Compound	Method	Remark	Schottky barrier Φ_n [eV]	Schottky barrier Φ_p [eV]
I4/mmm In(101) on P-3m1 CaCd2P2(0001)	r2SCAN+rVV10 with HSE06 band edges	this method failed a lab check: a barrier's change between two metals on one substrate	1.18	0.441
Al(100)/CaO(100) stack, coincidence cell 2	r2SCAN+rVV10 with HSE06 band edges	this method failed a lab check: a barrier's change between two metals on one substrate	1.85	3.46